First-principles data

Sn₄S₂Te₅Se [Pm, monoclinic] | PBE+D3(BJ) | mass density: 6.336 g/cm3 | mean nearest-neighbour distance: 2.834 Å | unit cell dimension a: 7.014 Å | cell length b: 4.050 Å | cell parameter along the c axis: 11.59 Å | ∠(a, c) of the conventional cell: 91.33 deg
Si₅Ge₂CSn₂ [Imm2, orthorhombic] | PBEsol | mass density: 4.275 g/cm3 | mean nearest-neighbour distance: 2.318 Å | unit cell dimension a: 3.856 Å | cell length b: 3.866 Å | cell parameter along the c axis: 27.89 Å | average nearest-neighbor distance around Ge (CN = 4): 2.405 Å
AgCuNi₂Y₄Mg₂ [Amm2, orthorhombic] | PBEsol | mass density: 5.533 g/cm3 | mean nearest-neighbour distance: 2.755 Å | unit cell dimension a: 3.600 Å | cell length b: 10.58 Å | cell parameter along the c axis: 10.93 Å | average nearest-neighbor distance around Ag (CN = 9): 2.982 Å
Hg₄TeSe₃ [P4̄3m, cubic] | PBE | mass density: 7.505 g/cm3 | mean nearest-neighbour distance: 2.744 Å | unit cell dimension a: 6.368 Å | average nearest-neighbor distance around Se (CN = 4): 2.730 Å | average nearest-neighbor distance around Te (CN = 4): 2.843 Å